We ran HSE06 on Ti3Po2O10 (Pbcn) and found that its ΔE_f is -2.3 eV/atom.